First-principles data

## aminated (001) facet of monoclinic HfO2 with bridge sites occupied by NH2 at 3.8 groups/nm² and OH at 3.8 groups/nm², reaction N-H* + HfCl4 → N-HfCl3* + HCl at a full inhibitor layer of aniline (bound by aniline + NH2* → C6H6N* + NH3; 3.8 per nm²), less one molecule per cell,, 1.06 nm² cell, gas at 10 Pa
transition-state theory on rev-vdW-DF2//r2SCAN+rVV10 results
remark: not checked against measurements; the slab has a lower form; with estimated vibrations
log10 of the rate constant of the reaction from the adsorbed state in s⁻¹ (250 °C): 0.1

## bare W(110), H2O adsorbed on a full inhibitor layer of 1,3-dimethylimidazol-2-ylidene (bound by IMe → C5H7N2* + ½ H2; 3.4 per nm²), 1.48 nm² cell
r2SCAN+rVV10 results
change in the cell's dipole moment on adsorption (positive if its positive end points outward): -0.13 e Å
change in work function on adsorption: 0.15 eV
zero-point correction to the adsorption energy: 0.06 eV
harmonic entropy of adsorption (250 °C, 1 bar): -124 J/(mol K)

## TiN(111) with a full monolayer of O at the next-layer N lattice sites and 1/3 ML H bonded to O, reaction O-H* + Ru(acac)2(CO)2 → O-Ru(acac)(CO)2* + Hacac (Ru(acac)2(CO)2 = bis(acetylacetonato)dicarbonylruthenium), 1.62 nm² cell, gas at 10 Pa
transition-state theory on optB88-vdW//r2SCAN+rVV10 results
remark: r2SCAN+rVV10 missed its lab check on sticking probabilities; from a constrained structure, not a true saddle; its electronic state is in doubt; with estimated vibrations
log10 of the net rate per site in s⁻¹, ignoring competing reactions (150 °C): -2.6
log10 of the net rate per site in s⁻¹, ignoring competing reactions (250 °C): -3.4
log10 of the net rate per site in s⁻¹, ignoring competing reactions (350 °C): -3.9
log10 of the net rate per site in s⁻¹, ignoring competing reactions (450 °C): -4.2

## bare Cu(111) surface, reaction Ru(tmm)(CO)3 → Ru(tmm)(CO)2* + CO* (Ru(tmm)(CO)3 = tricarbonyl(trimethylenemethane)ruthenium) at a full inhibitor layer of CF3COOH (bound by CF3COOH → C2O2F3* + ½ H2; 6.1 per nm²), 1.48 nm² cell, gas at 10 Pa
transition-state theory on rev-vdW-DF2//r2SCAN+rVV10 results
remark: not checked against measurements; a surface atom is drawn up, over an unknown barrier; an unconfirmed saddle; with estimated vibrations
log10 of the rate constant of the reaction from the adsorbed state in s⁻¹ (250 °C): -6.9

## (101)-oriented α-cristobalite SiO2 with single ≡Si–OH groups at a surface concentration of 4.9 nm⁻², reaction O-H* + Mo(PhEt)2 → O-Mo(PhEt)(PhEt·H)* (Mo(PhEt)2 = bis(ethylbenzene)molybdenum), 1.63 nm² cell, gas at 10 Pa
transition-state theory on ωB97M-V//r2SCAN+rVV10 results
remark: r2SCAN+rVV10 missed its lab check on sticking probabilities; a lower path may exist
Arrhenius activation energy of the reaction from the adsorbed state (250 °C): 1.67 eV
log10 of the rate constant of the reaction from the adsorbed state in s⁻¹ (250 °C): -4.3
log10 of the reverse rate constant in s⁻¹ (250 °C): 2.0
log10 of the forward rate per site in s⁻¹, ignoring the reverse reaction (250 °C): -8.7

## bare Ru(0001) surface, reaction [C8H17S]* + HfCp(NMe2)3 → NMe2* + [C8H17S]Hf(C5H5)(NMe2)2 (HfCp(NMe2)3 = (cyclopentadienyl)tris(dimethylamido)hafnium) at a full inhibitor layer of 1-octanethiol (bound by OctSH → C8H17S* + ½ H2; 5.7 per nm²), less one molecule per cell,, 1.57 nm² cell, gas at 10 Pa
transition-state theory on optB88-vdW//r2SCAN+rVV10 results
remark: not checked against measurements; from a constrained structure, not a true saddle; the reference layer relaxed to a lower form; with estimated vibrations
log10 of the rate constant of the reaction from the adsorbed state in s⁻¹ (250 °C): -47.7